Calculated properties

formula; case; functional; remark; transition-state energy relative to that on the clean surface, both referenced to the gas phase [eV]
reaction Ru(chd)(CO)3* → Ru(chd)(CO)2* + CO* on Ru(10-15) precovered with 5.9 NH per nm²; 1.69 nm² cell, chd: 1,3-cyclohexadiene; RPBE//rev-vdW-DF2; "the layer rearranges into a higher form than its reference, and a lower one may exist; the search may have missed a lower arrangement of the layer; the clean surface was searched harder than the layer; it binds differently on the clean surface"; 1.11
HCOOH* → CHOH* + O* on EtCp-precovered Rh(111) (1.9 EtCp/nm²); in-plane cell area 1.57 nm²; RPBE//rev-vdW-DF2; the clean surface's cell may differ in width; -0.20
reaction Mo((CH3)3CN)2Cl2* → Mo((CH3)3CN)2Cl* + Cl* on Mo(110) precovered with 2.3 (CH3)3CN per nm²; in-plane cell area 1.75 nm²; RPBE//rev-vdW-DF2; "the saddle has no imaginary mode on a rigid slab; the clean surface's value is doubtful; the top lies below the separated reactants or products"; 3.37
WOF4* + Si* → WOF3* + SiF* on tetragonal WSi2(112) (Si termination, precovered with 14.5 Si per nm²); in-plane cell area 1.24 nm²; r2SCAN+rVV10//rev-vdW-DF2; "the same calculation in rev-vdW-DF2 missed its lab check on clean surfaces' barriers; the surface itself rearranges; the layer rearranges into a higher form than its reference, and a lower one may exist; the search may have missed a lower arrangement of the layer; the clean surface was searched harder than the layer; it binds differently on the clean surface"; 0.35
the reaction Cu(P(CH3)3)(Cp)* → Cu(Cp)* + P(CH3)3* on Al-terminated θ-CuAl2(001) precovered with 3.3 (Cp) per nm²; 1.83 nm² cell; RPBE//rev-vdW-DF2; "the barrier may be far too high, as the path may not begin at the reactant's lowest pose; the layer rearranges into a higher form than its reference, and a lower one may exist; the search may have missed a lower arrangement of the layer; it binds differently on the clean surface"; 2.80
Si2Cl6 decomposition (Si2Cl6* → 2 SiCl3*) on Si-terminated NbSi2(10-12) predosed with 6.5 CH3 per nm²; in-plane cell area 1.53 nm²; rev-vdW-DF2; "this method missed its lab check on clean surfaces' barriers; the surface itself rearranges; the layer rearranges into a higher form than its reference, and a lower one may exist; may include a further rebuilding of the surface; the clean surface's value is doubtful; further bonds break past the saddle; it binds differently on the clean surface"; 1.49
SiH2I2* → SiHI2* + H* on the Si-terminated CoSi2(111) surface with 3.4 acac/nm² preadsorbed; 1.49 nm² cell, acac: acetylacetonate; rev-vdW-DF2; "this method missed its lab check on clean surfaces' barriers; the layer has a lower arrangement that the search missed; the surface itself rearranges; counts from the reactant's rearranged layer; the top may be too high, as its layer is in a higher form than the reactant's; the clean surface's cell may differ in width; the clean surface's value is doubtful"; 1.15
reaction Co(Me-amd)2* → Co(CH3NC(CH3)NCH2)(Me-amd)* + H* on Co/Si-terminated CoSi(100) precovered with 6.4 Cl per nm²; 1.56 nm² cell, Me-amd: N,N'-dimethylacetamidinate; optB88-vdW//rev-vdW-DF2; "the same calculation in rev-vdW-DF2 missed its lab check on clean surfaces' barriers; the barrier may be far too high, as the path may not begin at the reactant's lowest pose; the surface itself rearranges; the layer rearranges into a higher form than its reference, and a lower one may exist; the barrier may be too low, as DFT didn't follow the whole path; the clean surface was searched harder than the layer"; 2.12
reaction Mo(N(CH3)2)4* → Mo(CH3NCH2)(N(CH3)2)3* + H* on Si-terminated tetragonal MoSi2(112) precovered with 19.4 Mo per nm²; in-plane cell area 1.65 nm²; RPBE//rev-vdW-DF2; "the clean surface was searched harder than the layer; the clean surface's value is doubtful"; -2.46
elementary step CH2C* → CHC* + H* on the Al termination of Al3Ti(110) at 10.7 nm⁻² C precoverage; in-plane cell area 1.4 nm²; rev-vdW-DF2; "this method missed its lab check on clean surfaces' barriers; the layer has a lower arrangement that the search missed; the surface itself rearranges; counts from the reactant's rearranged layer; may include a further rebuilding of the surface"; -1.26
IrCl3* + Si* → IrCl2* + SiCl* on Ir(111) predosed to 7.8 Si per nm²; in-plane cell area 1.03 nm²; r2SCAN+rVV10//rev-vdW-DF2; "the same calculation in rev-vdW-DF2 missed its lab check on clean surfaces' barriers; only an estimate, as no saddle converged; the clean surface's value is doubtful; the top lies below the separated reactants or products"; 0.43
the reaction Ti(N(CH3)2)4* → Ti(CH3NCH2)(N(CH3)2)3* + H* on Si-terminated C54-TiSi2(111) precovered with 13.2 H per nm²; 1.82 nm² cell; rev-vdW-DF2; "this method missed its lab check on clean surfaces' barriers; the layer has a lower arrangement that the search missed; the surface itself rearranges; counts from the reactant's rearranged layer; the search may have missed a lower arrangement of the layer; may include a further rebuilding of the surface"; 0.19